formula  space group  theory  remark  result
NbMoC (101) surface  #43  r²SCAN  -  surface energy γ 2.6 J m-2
ZnNi9O10  #2  HSE  -  ΔHf -1.5 eV atom⁻¹
MnZrO3  #161  r²SCAN+U  -  atomic volume 12 Å3/atom
zinc blende MgTe (331) surface  -  r²SCAN  may be polar  surface energy γ 0.6 J m-2